Simulation summary

r2SCAN predicts that the tetragonal ordered Hf0.5Zr0.5TaSi(100) surface (space group No. 107) (7.6 Å thin film) has a surface formation energy of 2.6 J/m².

TM predicts that the tetragonal TlLi2AsS4(100) surface (space group No. 121) (13.2 Å thin film) (remark: doubtful: it includes the strain energy of another functional's geometry) has a surface formation energy of 0.3 J/m².

BEEF-vdW predicts that the orthorhombic SnAu3La3Mg2(010) surface (space group No. 38) (6.5 Å thin film) (remark: doubtful: it includes the strain energy of another functional's geometry) has a surface formation energy of 1.0 J/m².

PBEsol predicts that the (101) surface of Co3Si (space group I4/mcm) (6.0 Å film) has a surface formation energy of 2.3 J/m².